| compound | case | method | remark | energy of mixing from Sn2S2SeTe and Hf2S2SeTe as such sheets [meV/atom] |
|---|---|---|---|---|
| HfSnS2SeTe | isolated sheet | GGA-PBEsol | doubtful: it includes the strain energy of another functional's geometry | 18.83 |